Calculations on Co3Pd2 (space group P4/mmm) with BEEF-vdW yield a volume per atom of 13.1 Å^3/atom.

Calculations on Ge3Si6C (space group R3m) (-1% biaxial strain in the (0001) plane) with HLE17 yield a N(E) within ~0.2 eV of E_F of 0.037 states/eV per atom.

With DFT-PBEsol, we obtain for PtPd2Au (space group P4/mmm) (+3% biaxial strain in the (001) plane) a N(E) within ~0.2 eV of E_F of 1.447 states/eV per atom, an average electron speed at the Fermi level of 2.748 10⁵ m/s and a mean in-plane stress σ_∥ (positive = tensile) of 3.511 GPa.

With SCAN+rVV10, we obtain for Cu4CdHgI8 (space group Amm2) an average electron effective mass of 0.28 m_0.

Calculations on EuRu2SiP (space group I4mm) with PBEsol+SOC yield a net magnetic moment μ of 1.33 Bohr magnetons per atom.

With DFT-PBEsol, we obtain for YNi2Ge (space group P63/mmc) a volume per atom of 15.7 Å^3/atom.

With SevenNet-l3i5 (machine-learned potential), we obtain for RbHg4Bi3 (space group P4/mmm) (remark: without LO-TO splitting) a maximum zone-center phonon frequency (no LO-TO splitting) of 89 cm^-1.

With PET-OMat-S (machine-learned potential), we obtain for AgAl3Bi2Se2 (space group P-4m2) a lowest Γ-point phonon frequency excluding acoustic modes (imaginary reported as negative) of 34.35 cm^-1.

Calculations on C10H6Cl2N2S2 (space group P-1) (at 2 GPa) with DFT-r2SCAN yield an average electron effective mass of 0.89 m_0.

Calculations on Co3GaGe2 (space group P6/mmm) with HSE03 yield a net magnetic moment μ of 0.21 Bohr magnetons per atom.

With DFT-HSE06, we obtain for CaFe3O4 (space group Pm-3m) (spins up-up-down) a net magnetic moment μ of 0.50 Bohr magnetons per atom.

Calculations on Hg4ZnSeTe4 (space group R3m) with DFT (LDA) (remark: doubtful: it includes the strain energy of another functional's geometry) yield a ΔH_f of -0.10 eV/atom.

With PET-OMat-S (machine-learned potential), we obtain for In5AsAlP7 (space group R3m) (-3% biaxial strain in the (0001) plane) an E_strain of 19.11 meV/atom and a mean in-plane stress σ_∥ (positive = tensile) of -4.175 GPa.

With SevenNet-l3i5 (machine-learned potential), we obtain for Nb2TiCrN4 (space group Imma) (remark: without LO-TO splitting) a maximum zone-center phonon frequency (no LO-TO splitting) of 554 cm^-1.

With DFT-r2SCAN, we obtain for Sc2V2O7 (space group C2/m) (spins ferromagnetic) a unit cell dimension a of 6.263 Å, a b lattice parameter of 8.944 Å, a unit cell dimension c of 5.103 Å, a crystallographic density D_x of 3.583 g cm⁻³, an average nearest-neighbor distance ⟨d_NN⟩ of 1.846 Å and a conventional unit cell angle β of 99.94 deg.

With DFT-PBEsol, we obtain for Ba2ZrPdO6 (space group Fm-3m) (remark: doubtful) a hole effective mass m_h* harmonically averaged over directions of 2.363 m_0.